MgO (space group Fm-3m), vacancy of Mg, charge +2, spin 2, about D4h symmetry / HSE (remark: HSE06, which gave the structure, may spread the hole too far) / total spin-up minus spin-down population of the Mg atoms: -0.07 electrons / total spin-up minus spin-down population of the O atoms: 4.08 electrons
β-Si$_{3}$N$_{4}$, magnesium–oxygen defect pair ($\mathrm{Mg_{Si}}$–$\mathrm{O_{N}}$), charge state +1, S = 1, N site with 3 Si neighbors at 1.74 Å on average, approximate C1 symmetry / PBEsol on HSE06 geometries / total spin-up minus spin-down population of the Mg atoms: 0.00 electrons / total spin-up minus spin-down population of the N atoms: 1.99 electrons / total spin-up minus spin-down population of the O atoms: 0.00 electrons / total spin-up minus spin-down population of the Si atoms: 0.01 electrons